Calculated properties

DFT (PBEsol) run on 2-atom manganese cluster on the (110) surface of tantalum, most stable structure located, not reacted with the substrate (remark: the same calculation in r2SCAN+rVV10 missed its lab check) finished: energy gain per atom on clustering of isolated adatoms (positive if clustering is favorable) = 0.10 eV, reaction energy for cluster(N) → cluster(N−1) + isolated adatom, all adsorbed = 0.19 eV, cohesive energy per atom of the adsorbed cluster, including its bonding to the surface, vs. free atoms (positive = bound) = 3.91 eV
RPBE on r2SCAN geometries run on an extra P atom in amorphous Mo2C, relaxed from the largest voids, mean over sites (remark: not checked against measurements; a learned potential made the glass) finished: solution energy relative to bulk P = -0.17 eV
r2SCAN+rVV10 run on wurtzite Al0.86Sc0.14N(0001) capacitor with short-circuited Ni(111) electrodes, 8 ML (cation planes), zigzag-chain ordered alloy, fcc Ni strained in-plane to the film, ideal abrupt interfaces, single domain, interface that P points into (remark: not checked against measurements) finished: Sc(film)–Ni(electrode) contacts per unit interface area = 11.5 per nm², minimum Sc(film)–Ni(electrode) interatomic distance d_min = 2.46 Å, mean contact distance between the film's scandium and the electrode's nickel atoms = 3.19 Å, Al(film)–Ni(electrode) contacts per unit interface area = 29.6 per nm², minimum Al(film)–Ni(electrode) interatomic distance d_min = 2.50 Å, mean contact distance between the film's aluminum and the electrode's nickel atoms = 2.72 Å
r2SCAN ΔSCF on r2SCAN+rVV10 geometries run on bare Co(0001), C atom (bonded to O and Ru, and to 2 Co of the surface) of intact adsorbed tricarbonyl(1,3-cyclohexadiene)ruthenium, coverage 1.19 per nm² (remark: its lab check passed, but had no case like this) finished: C 1s core-level binding energy (CLBE, Fermi-level reference, aligned to one measured peak) = 285.45 eV